Calculated properties

## reduced-density amorphous InGaZnO₄ (ρ = 4.75 g cm⁻³), O atom (neighbours Ga at 1.86 Å (which has 4 O), Ga at 1.88 Å (4 O), In at 2.16 Å (5 O)), defect-free quenched configuration #2
HSE06 ΔSCF on r2SCAN geometries results
remark: not checked against measurements; a learned potential made the glass
core-level O 1s binding-energy shift (relative to its element's mean in the defect-free film): 0.58 eV